DFT results

Ge₂Bi₂S₅ (No. 164) was studied in r2SCAN+rVV10, where its lattice constant a equals 3.924 Å, its lattice constant c equals 15.66 Å, its density equals 5.752 g/cm³, its mean distance to the nearest neighbour equals 2.712 Å and its mean spacing of the layers equals 15.66 Å.

A neutral Sb vacancy in B3PAsSb (Cm) (36-atom cell) was studied in HSEsol, where its theoretical widest gap near the Fermi level equals 0.236 eV, its theoretical gap between filled and empty levels equals 0.201 eV, its net spin moment of the cell equals 1 μB and its largest spin moment on one atom equals 0.283 μB.

Within MACE-MPA-0 (machine-learned potential), a neutral S vacancy (site 1 of 6) in Cd6HgS6Se (R3m) (42-atom cell, from the pure elements) is found to have a formation energy of 1.53 eV.

AgNbO₃ (No. 14) was studied in SG4, where its mean electron effective mass equals 0.57 m_e.

In the lab, AgGaTe2 (I-42d) shows a band gap of 1.32 eV (chalcopyrite, 298 K, direct). Within SOGGA11-X, chalcopyrite AgGaTe₂ is found to have a theoretical widest gap near the Fermi level of 2.689 eV and a theoretical gap between filled and empty levels of 2.689 eV.

Within PBEsol, a LaY₂In₆(101̄0) slab (No. 191) (14.7 Å thick film) is found to have a work function of 4.13 eV.

Within r2SCAN+rVV10, an YAg₂Al(110) slab (No. 225) (7.1 Å thick film) is found to have a density of states within about 0.2 eV of the Fermi level of 0.534 states/eV per atom.

A scandium-for-titanium substitution in TiTaCr₄ (No. 216) (1 of 4 replaced) was studied in AM05, where its density of states within about 0.4 eV of the Fermi level equals 0.714 states/eV per atom.

A neutral tin antisite on the lead site (site 2 of 5) in Pb₅SnS₃Se₃ (No. 6) (pure-element reservoirs, 24-atom supercell) was studied in PBEsol, where its formation energy equals 0.21 eV.

Within HSE06, the (001) surface of Cu2HfSSe2 (C2/m) (19.9 Å film) is found to have a theoretical smallest direct gap of 1.450 eV.

Within HSE06, a potassium-for-cesium substitution in Cs₂ThCl₆ (No. 225) (1 of 8 replaced) is found to have a theoretical widest gap near the Fermi level of 6.486 eV and a theoretical gap between filled and empty levels of 6.486 eV.

A neutral cadmium antisite on the zinc site (next to 4 S) in Cd₄Zn₂S₅Te (No. 156) (pure-element reservoirs, 36-atom supercell) was studied in r2SCAN+rVV10, where its formation energy equals 0.01 eV.

Within r2SCAN, a neutral iodine antisite on the bromine site in Cs₂SnBrI₃ (No. 71) (supercell of 35 atoms) is found to have a theoretical widest gap near the Fermi level of 1.085 eV and a theoretical gap between filled and empty levels of 1.085 eV.

A neutral niobium antisite on the ruthenium site in NbRuFePt (No. 47) (pure-element reservoirs, 32-atom supercell) was studied in PET-OMat-S (machine-learned potential), where its formation energy equals 0.59 eV.

Within PBEsol, MgPt₂Ga (No. 69) is found to have an elastic Debye temperature of 309.6 K.

Within PBEsol, a (111) surface slab of Pd₆Zn₂B (around 9 Å in thickness, indices relative to the ordered structure's axes) (remark: doubtful) is found to have a density of states within about 0.2 eV of the Fermi level of 0.269 states/eV per atom.

Hf2NiGe2 (C2/m) was studied in HSE06, where its density of states within about 0.2 eV of the Fermi level equals 0.371 states/eV per atom.

Within rMS-RPBEl, the neutral aluminum vacancy (4-fold site) in Y₂Pt₄Al₃Ge (No. 115) (pure-element reservoirs, 30-atom supercell) (remark: doubtful: it includes the strain energy of another functional's geometry) is found to have a formation energy of 2.09 eV.

Within rev-vdW-DF2, an antimony-for-selenium substitution (site 6 of 8) in a sheet of HfPt₄S₂Se₈ (1 of 16 replaced) (remark: doubtful: it includes the strain energy of another functional's geometry) is found to have a substitution energy of 0.57 eV.

Within r2SCAN, Cu substituting for Au (site 1 of 3) in Y4PtAu3 (Pmm2) (1 in 12) is found to have a substitution energy of 1.35 eV.

Within r2SCAN, a half-Heusler HoNiBi(110) slab (4.5 Å thick film) is found to have an electron affinity of 3.33 eV.

Within r2SCAN+D4, a KAsF₆(010) slab (No. 12) (11.5 Å thick film) is found to have a surface energy of 0.14 J/m2.

MoPt₃Ni₃ (No. 176) was studied in PBEsol, where its formation energy equals -0.13 eV/atom.

Within r2SCAN, Ti₅MnRh₄ (No. 123) is found to have a volume of 14.4 Å³/atom.